Computed values

Q: What does DD-PBE0 on HSE06 geometries give for Nb_Hf-H_i in monoclinic HfO2 (charge +1, spin 1/2, about C1 symmetry, nucleus: Hf with 7 O at 2.04 to 2.24 Å, 3.52 Å from the atom with the most spin) (remark: hardly checked against measurements for such a metal; the isotropic part lacks core polarization)?
A: The isotropic ¹⁷⁷Hf hyperfine coupling a is 12.2 MHz and the axial ¹⁷⁷Hf hyperfine coupling b (A∥ = a + 2b) is 0.50 MHz.